Calculated properties

When K$_{2}$Ag$_{2}$TiSe$_{4}$ in C222 is calculated with PBEsol, the arithmetic mean of the Voigt and Reuss shear moduli is 10.11 GPa, the aggregate Young's modulus Y (VRH) is 26.86 GPa, the Poisson's ratio (Hill) is 0.328, the v$_{L}$ (polycrystal) is 2.947 km s⁻¹ and the transverse sound velocity v$_{t}$ of the polycrystalline aggregate is 1.490 km s⁻¹.
We ran SevenNet-0 (machine-learned potential) on TiCo$_{4}$Ga in F-43m and found that its arithmetic mean of the Voigt and Reuss shear moduli is 47.35 GPa, its aggregate Young's modulus Y (VRH) is 129.5 GPa, its elastic modulus C$_{11}$ is 205.6 GPa, its elastic modulus C$_{12}$ is 141.1 GPa, its elastic modulus C$_{44}$ is 61.21 GPa and its Poisson's ratio (Hill) is 0.367.
When Ta$_{2}$Co$_{3}$Cu in R-3m is calculated with SevenNet-l3i5 (machine-learned potential), the arithmetic mean of the Voigt and Reuss shear moduli is 66.66 GPa, the aggregate Young's modulus Y (VRH) is 182.8 GPa, the elastic modulus C$_{11}$ is 345.0 GPa, the elastic modulus C$_{12}$ is 173.3 GPa, the elastic modulus C$_{13}$ is 183.4 GPa and the elastic modulus C$_{33}$ is 355.6 GPa.
We ran PET-MAD-S 1.6 (machine-learned potential) on ordered In$_{0.8}$Ga$_{0.2}$Sb in I-4 and found that its arithmetic mean of the Voigt and Reuss shear moduli is 22.17 GPa, its aggregate Young's modulus Y (VRH) is 56.91 GPa, its elastic modulus C$_{11}$ is 68.54 GPa, its elastic modulus C$_{12}$ is 28.80 GPa, its elastic modulus C$_{13}$ is 34.22 GPa and its elastic modulus C$_{33}$ is 63.01 GPa.
When RhNiCuAl$_{3}$ in Amm2 is calculated with MACE-MPA-0 (machine-learned potential), the arithmetic mean of the Voigt and Reuss shear moduli is 57.38 GPa, the aggregate Young's modulus Y (VRH) is 152.3 GPa, the Poisson's ratio (Hill) is 0.327, the v$_{L}$ (polycrystal) is 5.920 km s⁻¹, the transverse sound velocity v$_{t}$ of the polycrystalline aggregate is 3.002 km s⁻¹ and the Debye temperature Θ$_{D}$ from the average sound velocity is 422.8 K.
When K$_{2}$NaRhH$_{6}$ in P-3m1 is calculated with HSE06, the arithmetic mean of the Voigt and Reuss shear moduli is 9.82 GPa, the aggregate Young's modulus Y (VRH) is 24.00 GPa, the elastic modulus C$_{11}$ is 32.20 GPa, the elastic modulus C$_{12}$ is 8.35 GPa, the elastic modulus C$_{13}$ is -0.38 GPa and the elastic modulus C$_{33}$ is 50.13 GPa.
We ran PET-OMAD-S (machine-learned potential) on Al$_{6}$N$_{5}$P in P31m and found that its arithmetic mean of the Voigt and Reuss shear moduli is 93.07 GPa, its aggregate Young's modulus Y (VRH) is 235.5 GPa, its elastic modulus C$_{11}$ is 302.8 GPa, its elastic modulus C$_{12}$ is 119.4 GPa, its elastic modulus C$_{13}$ is 89.07 GPa and its elastic modulus C$_{33}$ is 303.7 GPa.
When ordered Mg$_{0.25}$Zn$_{0.75}$S$_{0.25}$Te$_{0.75}$ in Pmm2 is calculated with PBEsol, the arithmetic mean of the Voigt and Reuss shear moduli is 20.81 GPa, the aggregate Young's modulus Y (VRH) is 54.80 GPa, the maximum zone-centre vibrational frequency of the computational cell is 284.4 cm-1, the Poisson's ratio (Hill) is 0.317, the v$_{L}$ (polycrystal) is 3.962 km s⁻¹ and the transverse sound velocity v$_{t}$ of the polycrystalline aggregate is 2.052 km s⁻¹.
When TeAsBr in P3m1 is calculated with BEEF-vdW, the arithmetic mean of the Voigt and Reuss shear moduli is 9.67 GPa, the aggregate Young's modulus Y (VRH) is 23.33 GPa, the elastic modulus C$_{11}$ is 58.14 GPa, the elastic modulus C$_{12}$ is 13.05 GPa and the elastic modulus C$_{13}$ is 3.71 GPa.
When ordered InP$_{0.5}$Sb$_{0.5}$ in I-42d is calculated with MACE-MPA-0 (machine-learned potential), the arithmetic mean of the Voigt and Reuss shear moduli is 19.38 GPa, the aggregate Young's modulus Y (VRH) is 51.34 GPa, the elastic modulus C$_{11}$ is 64.02 GPa, the elastic modulus C$_{12}$ is 41.29 GPa, the elastic modulus C$_{13}$ is 40.99 GPa and the elastic modulus C$_{33}$ is 63.96 GPa.
When ordered Mg$_{0.2}$Hg$_{0.8}$S$_{0.6}$Te$_{0.4}$ in I-4m2 is calculated with PBEsol, the arithmetic mean of the Voigt and Reuss shear moduli is 13.01 GPa, the aggregate Young's modulus Y (VRH) is 35.90 GPa, the elastic modulus C$_{11}$ is 77.13 GPa, the elastic modulus C$_{12}$ is 30.64 GPa, the elastic modulus C$_{13}$ is 43.98 GPa and the elastic modulus C$_{33}$ is 57.27 GPa.
We ran PET-MAD-S 1.6+D3(BJ) (machine-learned potential) on RbYLuF$_{7}$ in Amm2 and found that its arithmetic mean of the Voigt and Reuss shear moduli is 19.22 GPa, its aggregate Young's modulus Y (VRH) is 52.48 GPa, its Poisson's ratio (Hill) is 0.365, its v$_{L}$ (polycrystal) is 4.329 km s⁻¹, its transverse sound velocity v$_{t}$ of the polycrystalline aggregate is 1.996 km s⁻¹ and its Debye temperature Θ$_{D}$ from the average sound velocity is 262.4 K.
When V$_{3}$Cr in P4/mmm is calculated with PET-OMat-S (machine-learned potential), the arithmetic mean of the Voigt and Reuss shear moduli is 17.78 GPa, the aggregate Young's modulus Y (VRH) is 51.68 GPa, the elastic modulus C$_{11}$ is 284.8 GPa, the elastic modulus C$_{12}$ is 136.9 GPa, the elastic modulus C$_{13}$ is 137.6 GPa and the elastic modulus C$_{33}$ is 268.6 GPa.
We ran MACE-MPA-0 (machine-learned potential) on CaLiP in P6$_{3}$/mmc and found that its arithmetic mean of the Voigt and Reuss shear moduli is 35.31 GPa, its aggregate Young's modulus Y (VRH) is 84.30 GPa, its elastic modulus C$_{11}$ is 105.0 GPa, its elastic modulus C$_{12}$ is 27.30 GPa, its elastic modulus C$_{13}$ is 21.43 GPa and its elastic modulus C$_{33}$ is 70.77 GPa.
When Ag2HgSnSe4 in I-42m is calculated with LDA, the arithmetic mean of the Voigt and Reuss shear moduli is 14.61 GPa, the aggregate Young's modulus Y (VRH) is 40.51 GPa, the elastic modulus C$_{11}$ is 69.59 GPa, the elastic modulus C$_{12}$ is 53.54 GPa, the elastic modulus C$_{13}$ is 53.93 GPa and the elastic modulus C$_{33}$ is 71.22 GPa.
When In4Al3As2Bi5 in R3m is calculated with PET-OMat-S (machine-learned potential), the arithmetic mean of the Voigt and Reuss shear moduli is 17.36 GPa, the aggregate Young's modulus Y (VRH) is 45.00 GPa, the elastic modulus C$_{11}$ is 61.31 GPa, the elastic modulus C$_{12}$ is 26.10 GPa, the elastic modulus C$_{13}$ is 20.88 GPa and the elastic modulus C$_{33}$ is 73.44 GPa.